{"compound": "cubic Co (cobalt)", "space_group": "Fm-3m", "system": "one nitrogen atom captured by a single vacancy, ferromagnetic, N with 5 Co neighbors", "method": "PBEsol on rescaled RPBE geometries", "remark": "not checked against measurements", "binding energy E_b between the vacancy and the N interstitial (zero-point vibrations omitted, positive if binding is favourable) [eV]": 0.42, "energy released on trapping interstitial nitrogen at the vacancy (positive if exothermic, with RPBE zero-point correction) [eV]": 0.42}